HfZrFe4 [P-3m1], on the lattice of HfTiFe4 by DFT (r2SCAN) => elastic tensor component C<sub>13</sub> 111.7 GPa, elastic tensor component C<sub>33</sub> 325.9 GPa, elastic tensor component C<sub>44</sub> 84.03 GPa, largest atomic spin magnetic moment 2.474 μ_B, ν<sub>H</sub> 0.275, longitudinal acoustic velocity (polycrystalline average) 5.657 km/s
VRh<sub>2</sub> [No. 139], on the lattice of CrRh2 by DFT (PBEsol) => elastic tensor component C<sub>13</sub> 254.6 GPa, elastic tensor component C<sub>33</sub> 455.6 GPa, elastic tensor component C<sub>44</sub> 163.3 GPa, ν<sub>H</sub> 0.327, longitudinal acoustic velocity (polycrystalline average) 6.593 km/s, shear sound speed (polycrystalline) 3.344 km/s
Al<sub>6</sub>VCrMn<sub>8</sub> [No. 139] by DFT (PBEsol) (remark: doubtful) => elastic tensor component C<sub>13</sub> 146.5 GPa, elastic tensor component C<sub>33</sub> 237.6 GPa, elastic tensor component C<sub>44</sub> 123.1 GPa, largest atomic spin magnetic moment 1.958 μ_B, ν<sub>H</sub> 0.277, longitudinal acoustic velocity (polycrystalline average) 7.179 km/s
ordered ZrS<sub>0.2</sub>Se<sub>1.8</sub> [No. 156] by r²SCAN+D3(BJ) => elastic tensor component C<sub>13</sub> 8.70 GPa, elastic tensor component C<sub>33</sub> 38.47 GPa, elastic tensor component C<sub>44</sub> 11.10 GPa, ν<sub>H</sub> 0.217